First-principles data

According to GGA-PBE, the (010) surface plane of orthorhombic Ta2O5 [Cmmm] (6.5 Å film) (remark: doubtful: it includes the strain energy of another functional's geometry) has a surface energy per unit area of 0.6 J/m^2.
At the PBE+D3 level, the (010) surface plane of monoclinic Cd4S3Se [Cm] (6.4 Å film) shows a surface energy per unit area of 0.6 J/m^2.
At the GGA-PBE level, the (100) surface plane of orthorhombic WFeCo2P2 [Pmn2_1] (7.2 Å film) (remark: doubtful: it includes the strain energy of another functional's geometry) shows a surface energy per unit area of 2.4 J/m^2.
According to GGA-PBEsol, the (100) surface plane of orthorhombic PtNiSi2 [Pmn2_1] (7.0 Å film) has a surface energy per unit area of 1.9 J/m^2.
At the GGA-PBE level, the (100) surface of ZrTiN2 [Pmmn] (7.7 Å film) shows a surface energy per unit area of 2.3 J/m^2.
According to revPBE, the (001) surface plane of orthorhombic MoCoSi [Pnma] (10.4 Å film) (remark: doubtful: it includes the strain energy of another functional's geometry) has a surface energy per unit area of 2.7 J/m^2.
At the PBE+D3 level, the (101) surface plane of defect stannite ZnIn2Se4 (5.1 Å film) (remark: doubtful: it includes the strain energy of another functional's geometry) shows a surface energy per unit area of 0.5 J/m^2.
According to vdW-DF-cx, the (100) surface plane of orthorhombic NbW2 [Fmmm] (6.4 Å film) (remark: doubtful: it includes the strain energy of another functional's geometry) has a surface energy per unit area of 4.0 J/m^2.
In experiments on Pd (fcc, Fm-3m), the mean surface energy is 2.1 J/m². At the GGA-PBEsol level, the (001) surface plane of face-centered cubic Pd (9.7 Å film) shows a surface energy per unit area of 1.9 J/m^2.
According to SevenNet-0 (machine-learned potential), the (110) surface plane of tetragonal MgZnO2 [P4/mmm] (12.6 Å film) has a surface energy per unit area of 0.7 J/m^2.
According to MACE-MPA-0 (machine-learned potential), the (110) surface of TaWMo [I4mm] (4.5 Å film) has a surface energy per unit area of 2.8 J/m^2.
According to non-SCC DFTB+LJ (tight binding), the (10-10) surface plane of w-BN (4.4 Å film) has a surface energy per unit area of -1.2 J/m^2.
According to GGA-PBEsol, the (010) surface of In2Ga3As4Sb [Cm] (4.2 Å film) has a surface energy per unit area of 0.5 J/m^2.
According to GGA-PBE, the (110) surface plane of tetragonal YInN2 [P4/mmm] (9.5 Å film) (remark: doubtful: it includes the strain energy of another functional's geometry) has a surface energy per unit area of 0.8 J/m^2.
According to SevenNet-l3i5 (machine-learned potential), the (110) surface plane of cubic CaSO4 [F-43m] (12.0 Å film) has a surface energy per unit area of 0.2 J/m^2.
At the optB86b-vdW level, the (001) surface plane of rutile SnO2 (8.1 Å film) (remark: doubtful: it includes the strain energy of another functional's geometry) shows a surface energy per unit area of 2.2 J/m^2.
At the PW91 level, the (110) surface of ThSi2-type BaGe2 [I41/amd] (10.0 Å film) (remark: doubtful: it includes the strain energy of another functional's geometry) shows a surface energy per unit area of 0.5 J/m^2.
When In (I4/mmm) is measured, the mean surface energy is 0.6 J/m². According to DFT-LDA, the (111) surface plane of cubic In [Im-3m] (20.4 Å film) (remark: doubtful: it includes the strain energy of another functional's geometry) has a surface energy per unit area of 0.4 J/m^2.
According to PBE+D3(BJ), the (10-10) surface plane of hexagonal MgZnSe2 [P6_3mc] (7.2 Å film) (remark: doubtful: it includes the strain energy of another functional's geometry) has a surface energy per unit area of 0.6 J/m^2.
According to r²SCAN, the (010) surface plane of monoclinic InGa3As3Sb [Cm] (10.4 Å film) (remark: doubtful: it includes the strain energy of another functional's geometry) has a surface energy per unit area of 0.6 J/m^2.
According to GGA-PBEsol, the (10-10) surface plane of hexagonal Mg5Pb [P-62m] (19.3 Å film) has a surface energy per unit area of 0.8 J/m^2.
According to PBE+D3, the (010) surface plane of orthorhombic K2CuAs [Cmcm] (11.4 Å film) (remark: doubtful: it includes the strain energy of another functional's geometry) has a surface energy per unit area of 0.9 J/m^2.
At the PET-OMAD-S (machine-learned potential) level, the (010) surface plane of orthorhombic W2MoGe2Si4 [Imm2] (9.8 Å film) shows a surface energy per unit area of 2.4 J/m^2.
Experimentally, Ta (Im-3m) has a mean surface energy of 2.5 J/m² (at the melting point). According to PET-OMat-S (machine-learned potential), the (001) surface plane of cubic Ta [Im-3m] (6.6 Å film) has a surface energy per unit area of 2.6 J/m^2.